Compound	Space group	Case	Theory	Frequency of the lowest Γ-point optical mode (negative values denote imaginary frequencies) [cm⁻¹]
CaCu5-type Pt<sub>5</sub>Sr	-	under biaxial strain of +1.2% in the (10-10) plane	r2SCAN meta-GGA	59.66
tetragonal Pd<sub>4</sub>Se	P-42<sub>1</sub>c	uniaxially strained by +3.6% along [001], zero transverse strain	PET-OMAD-S (machine-learned potential)	61.30
orthorhombic Bi<sub>4</sub>YLa<sub>3</sub>	Cmmm	strained +2.25% in shear between [100] and [001]	PET-OMat-S (machine-learned potential)	43.44
LaSc2Ga3	P4/mmm	-	GGA-PBEsol	79.01